With DFT-r2SCAN, we obtain for interstitial Cu at the (11-22) twin boundary in WC-type TaN (one solute atom per 0.84 nm²) (remark: not checked against measurements) a segregation energy for the energetically preferred site, interstitial solute in bulk TaN as reference (negative = stable segregation) of -7.62 eV.